zinc-blende SiC (3C, F-43m) containing 7.6×10²⁰ N atoms/cm³ in place of 1.56% of the C atoms, periodic charge-neutral doping, pristine r2SCAN lattice constants, SOC not included / TASK on r²SCAN geometries (remark: the same calculation in HSE06 missed its lab check) / theoretical change in Eg with doping (host-like valence edge to host-like conduction edge) -0.025 eV
N occupying the oxygen site in underdense a-InGaZnO4 (ρ = 5.24 g cm⁻³), at an O site with original Ga–O bonds of 1.86 and 1.90 Å and Zn–O bonds of 2.03 and 2.27 Å / DD-PBE0 (remark: a learned potential made the glass; not checked against measurements, and a related check on crystals missed; a single hole may be bound too weakly; one site in one model; includes a lasting rearrangement of the glass) / (1+/0) level's depth below the conduction band minimum 2.15 eV / (1+/0) level relative to the valence band maximum 1.58 eV
gas-phase dissociative electron attachment e⁻ + HfCp2(OMe)2 → HfCp(OMe)2⁻ + Cp / PBE0-D3(BJ)//ωB97X-D3(BJ) (remark: not checked against measurements) / Eth (thermochemical, 0 K) 3.52 eV
AlMe2Cl adsorbed on fluorinated bixbyite In2O3(111), with 10.1 F per nm², not dissociated, surface concentration 0.56E14 cm-2 / r²SCAN+rVV10 (remark: not checked against measurements; one of several forms of this termination; counts from the monomer, though the vapour can be largely dimers; a bond of the surface opens) / adsorption energy (negative if bound) -2.51 eV
silicon (Si), Cr-C pair (Cr_i–C_Si), global-minimum configuration found for each charge state / HSE (remark: the pair may not be bound) / lowest of the three principal elastic dipole components, charge +1, Fermi level pinned to the VBM (positive = lattice dilation) -11.2 eV / second-largest principal value of the elastic dipole tensor Pij at q = +1 with the Fermi level at the valence band edge (positive sign for expansion) -8.4 eV / maximum principal elastic dipole, charge +1, EF − E_VBM = 0 (positive for expansion) -7.1 eV
the gas-phase reaction Al(hfac)Cl2 → AlCl2 + hfac, hfac: hexafluoroacetylacetonate / rev-vdW-DF2//PBE0-D3(BJ) (remark: not checked against measurements) / heat of reaction, ΔH, at 298 K 546.5 kJ/mol
gas-phase reaction V(OtBu)4 + H2O → V(OH)(OtBu)3 + tBuOH / ωB97M-V//PBE0-D3(BJ) (remark: not checked against measurements) / ΔrH(298 K) 21.8 kJ/mol / ΔrG (298 K, 1 bar) 7 kJ/mol / ΔrG (500 K, 1 bar) -6 kJ/mol / ΔrG (700 K, 1 bar) -20 kJ/mol
solid Zr(C11H19O4)2(OtBu)2 (C11H19O4 has SMILES CC(C)(C)OC(=O)C=C([O-])OC(C)(C)C), molecular crystal in P-1 with Z = 4 in the primitive cell, ordered approximant of a disordered structure / PBE0-D4//rev-vdW-DF2 (remark: the same calculation in rev-vdW-DF2 missed its lab check on differences between like compounds) / static-lattice sublimation energy 133.5 kJ/mol / enthalpy of sublimation at 298 K, estimated as the static sublimation energy minus 2RT 128.6 kJ/mol / D4 London dispersion contribution to the sublimation energy (no vibrations) 156.1 kJ/mol
reaction Rh(C2H4)2(acac)* → Rh(CH3C(O)CHC(CH2)O)(C2H4)2* + H* on Rh(111) precovered with 23.5 B per nm², 1.57 nm² cell, acac: acetylacetonate / RPBE//rev-vdW-DF2 (remark: this method puts whole depositions too far uphill; an adsorbed state may be short-lived; the surface itself rearranges; the layer rearranges into a lower form than its reference; the layer has a lower arrangement that the search missed; the search may have missed a lower arrangement of the layer) / reaction energy with each species adsorbed separately -1.66 eV
low-cristobalite SiO2(101) (single-silanol coverage: 4.9 nm⁻²), band of the bend of OH bonded to Si (one mode per cell) at the reacting site after the step O-H* + RuCp2 → O-Ru(C5H5)* + CpH, lateral cell size 1.6 nm² / rev-vdW-DF2 (remark: not checked against measurements; the product may have lower forms) / infrared intensity per cell for polarization perpendicular to the surface 28 km/mol
Sc-doped monoclinic Hf0.5Zr0.5O2 (P21/c) with Sc on 6.25% of cation sites and charge-compensating vacancies on 1.56% of O sites, lattice-matched to the polar phase's (001) plane under -3% biaxial strain, own minimum-energy orientation, cation disorder from a single Hf15Zr15Sc2O63 SQS / r²SCAN+rVV10 / ρ 8.027 g/cm³ / effective polar phonon wavenumber 374 cm-1
solid Al(C2H7N)H3 (C2H7N has SMILES CNC), molecular crystal, space group P21/c, 4 formula units per primitive cell / rev-vdW-DF2 (remark: this method missed its lab check on differences between like compounds; melting and decomposition are ignored; this method overstates metal-organics' vapor pressures, on average over tenfold; this functional's sublimation energies depend on the pseudopotentials) / log₁₀(P_sat/Pa) at 25 °C -0.4 / log₁₀(P_sat/Pa) at 75 °C 1.8 / log₁₀(P_sat/Pa) at 125 °C 3.4 / T_subl at p_sat = 1 Torr 358 K
MgIn (P4/mmm) / r²SCAN + Boltzmann transport (remark: this method missed its lab check) / a-axis phonon-limited resistivity at 295 K 5.00 μΩ·cm / phonon-limited electrical resistivity along c at 295 K 6.11 μΩ·cm / phonon-limited electrical resistivity at 295 K, averaged over directions 5.32 μΩ·cm
MoCp(CO)2(NO) adsorbed on Mo(110) precovered with 11.4 O per nm², 1.75 nm² cell / r²SCAN+rVV10//rev-vdW-DF2 (remark: the same calculation in rev-vdW-DF2 missed its lab check on clean surfaces; the layer rearranges into a higher form than its reference, and a lower one may exist; the layer has a lower arrangement that the search missed) / adsorption energy E_ads (negative = bound) -3.58 eV
Al(CH3)2Cl2* → Al(CH3)Cl2* + CH3* on Al-terminated Al3Ta(110) / r²SCAN+rVV10//rev-vdW-DF2 (remark: the same calculation in rev-vdW-DF2 missed its lab check; a lower path, on which other bonds change too, may exist) / activation barrier relative to the adsorbed reactant 1.15 eV
inward N diffusion step at the Al3Sc(111) surface terminated by Al and Sc, 4.6 N/nm² adlayer (4/cell), weakest-bound atom, subsurface ≤ 2.15 Å deep → 2.15–4.3 Å deep, most stable site of each range, rest on the surface / rev-vdW-DF2 + harmonic transition-state theory (remark: not checked against measurements) / decimal logarithm of the rate constant k in reciprocal seconds at 200 °C -1.8 / decimal logarithm of the rate constant k in reciprocal seconds at 300 °C 0.8 / decimal logarithm of the rate constant k in reciprocal seconds at 400 °C 2.6
bare NiAl(110) surface, F atom (bonded to Al and Ni of the surface; one of 2 alike) of reacted SF4 (split into S (on Al and Ni), 2 × F (on Al and Ni) and 2 × F (on Al)), adsorbate coverage of 1.08 per nm² / RPBE ΔSCF on r²SCAN+rVV10 geometries (remark: not checked against measurements; other products may be lower) / F 1s XPS chemical shift (work function of the adsorbate-free surface added) from the average of the chemically distinct F atoms bonded to S in gas-phase SF4 -4.96 eV
monoclinic ZrO2 (P21/c), interstitial F next to interstitial H, charge +1, C1 symmetry, local vibrational mode: the 2nd highest of 2, a bend or wag of H across its bond to O / RPBE at r²SCAN's lattice / harmonic frequency ω 864 cm-1
otherwise adsorbate-free Ge(001)-(2×1), reaction GeH3* → GeH2* + H* (decomposition of an adsorbed fragment; the group's H moves to a surface Ge atom that is bonded to its site, and its Ge atom bonds to a surface Ge atom that is bonded to its site) at neighbouring atoms of two dimers in one row (Ge-GeH3 and Ge-H), 2.56 nm² slab cell / r²SCAN+rVV10 (remark: a state with two lone dangling bonds may have a lower, spin-polarized form) / ZPE correction to the reaction energy -0.01 eV
W (110), bare, reaction [C5H4N]* + MoO2Cl2 → Cl* + [C5H4N]MoO2Cl* at a full inhibitor layer of pyridine (bound by pyridine → C5H4N* + ½ H2; 4.7 per nm²), less one molecule per cell,, 1.48 nm² surface unit cell, gas-phase pressure of 10 Pa / transition-state theory on rev-vdW-DF2//r²SCAN+rVV10 (remark: not checked against measurements; from a constrained structure, not a true saddle; with estimated vibrations) / log10 of the rate constant from the adsorbed state in s⁻¹ at 400 °C 12.3
Cu (111), bare, reaction [C3H6Cl2Si]H* + RuO4 → [C3H6Cl2Si]ORuO2(OH)* at a full inhibitor layer of trichloro(propyl)silane (bound by Si(nPr)Cl3 → SiC3H7Cl2* + Cl*; 2.0 per nm²), lateral cell area: 1.48 nm² / optB88-vdW//r²SCAN+rVV10 (remark: not checked against measurements) / reaction energy to the adsorbed products, relative to the separated reactants -0.65 eV
NH3 adsorbed on Ru(0001) bearing a monolayer H overlayer in fcc hollows, not dissociated, surface concentration 0.99E14 cm-2 / vdW-DF2 (remark: not checked against measurements) / adsorption energy (negative if bound) -0.21 eV
amorphous HfO2 network, one Ar atom, TS geometry at one supercell's bottleneck, ringed by 5 Hf and 5 O atoms and centred 1.35 Å from the nearest atom of the empty host, with a closest Ar–O contact of 2.39 Å / r²SCAN+rVV10 (remark: a learned potential made the glass; bonds of the glass change; a lower path may be missing) / Bader charge on Ar -0.04 e / maximum atomic displacement of the glass 1.41 Å / strain energy stored in the glass 4.30 eV
the gas-phase dissociation CuEt → Cu + C2H5 / r²SCAN-D4//ωB97X-D3(BJ) (remark: not checked against measurements) / BDE at 0 K 2.21 eV
amorphous indium gallium zinc oxide with an atomic ratio of In:Ga:Zn = 1:4:1, In atom (bonded to 6 O; 3.72 Å from the defect) at interstitial H (charge +1; as a hydroxyl; nearest metals Ga at 2.5 Å, Ga at 2.5 Å, Ga at 2.7 Å, Ga at 2.7 Å and Ga at 2.8 Å) / LAK on r²SCAN geometries (remark: such values missed their lab check, which had only other elements; a learned potential made the glass) / ¹¹⁵In quadrupolar coupling constant C_Q -243 MHz
F-doped amorphous Ga-Zn-O (one F_O, Ga:Zn = 5:1), charge state +1, fluoride ion, F–Ga bond lengths 1.89 and 1.93 Å / r²SCAN (remark: a learned potential made the glass) / highest harmonic vibrational frequency of the defect atoms (host fixed) 481 cm-1 / net Bader charge of that fluorine atom -0.79 e
perovskite LaLuO3, (001) film at 0% biaxial strain, space group Pnma / LDA (remark: not checked against measurements; 4f levels left out) / theoretical band gap 4.44 eV
gallium nitride (GaN), vacancy-As pair (V_N–As_N), charge 0, spin 1/2, about Cs symmetry, nucleus: Ga with 4 N at 1.94 to 1.96 Å, 5.56 Å from the atom with the most spin, mean of 2 alike / PBEsol on HSE06 geometries / CQ(⁶⁹Ga) 5.91 MHz / local spin population from Voronoi analysis 0.005 electrons
bare AlN(10-10) surface, N atom (bonded to H and 2 C, and to Al of the surface; donating an H bond to N) of intact adsorbed HNMe2, adsorbate coverage of 1.08 per nm² / PBEsol ΔSCF on r²SCAN+rVV10 geometries (remark: its lab check passed, but had no case like this) / N 1s core-level binding energy (CLBE, from the surface's pre-adsorption vacuum level, aligned to one measured peak) 405.36 eV / ΔBE(N 1s) vs. the substrate peak 4.00 eV
Al_6 on clean Ta-terminated θ-TaN(0001), energetically preferred flat adsorption geometry / GGA-PBEsol / closest Al···Al contact within the cluster 2.67 Å / d_min to surface Ta 2.71 Å / Q_Bader of the cluster 0.16 e / sum of the Hirshfeld spin moments of the cluster atoms 0.0 μ_B / E_adh, frozen free-cluster reference (positive = bound) 16.75 eV
molybdenum phosphide (MoP) (P-6m2), freestanding [2-1-10]-oriented nanowire, 0.95 nm in diameter,, 16 atoms/cell, cell formula Mo8P8, 300 K, I ∥ wire axis / RPBE on rescaled r²SCAN geometries (remark: not checked against measurements) / conductance in the ballistic limit 5.14 G₀ / ballistic conductance per unit cross-sectional area 0.552 ×10¹⁵ S/m² / ratio of ballistic conductance per cross-sectional area to that of the bulk 0.913 / bulk-normalized conductivity (CRTA, same τ as bulk) 0.434 / relative contribution of the majority spin channel to the total ballistic conductance 51 %
Ca+Mo co-substituted HfO2 with the tetragonal P42/nmc structure (cation-site fractions: 6.25% Ca, 6.25% Mo), no applied stress, one SQS realization with cell contents Hf28Ca2Mo2O64 / r²SCAN (remark: not checked against measurements; the tetragonal cell is distorted, and is tetragonal only on average; the cell is held, and may deform if free) / average ion-clamped dielectric constant ε∞ 4.79